First-principles data

4H-SiC, substitutional Mo impurity at the Si site (Mo_Si), 4H polytype, charge +1, spin 1/2, on the quasi-cubic site of Si, about Cs symmetry, nucleus: Mo with 4 C at 1.97 to 2.01 Å, part of the defect and with the most spin | DD-PBE0 on HSE06 geometries (remark: transition-metal guests' couplings missed their lab check; the orbital term is left out, and may be large) | isotropic ⁹⁵Mo hyperfine coupling a 53.9 MHz | axial ⁹⁵Mo hyperfine coupling b (A∥ = a + 2b) 25.9 MHz
bixbyite In2O3, Ga–Mo defect pair (Ga_In–Mo_In), charge +1, spin 1, on the In site with 6 O at a mean 2.18 Å and the In site with 6 O at a mean 2.19 Å, about C1 symmetry, nucleus: Mo with 6 O at 2.00 to 2.17 Å, part of the defect and with the most spin | r2SCAN on HSE06 geometries (remark: transition-metal guests' couplings missed their lab check; the orbital term is left out, and may be large) | isotropic ⁹⁵Mo hyperfine coupling a 74.5 MHz | axial ⁹⁵Mo hyperfine coupling b (A∥ = a + 2b) -9.02 MHz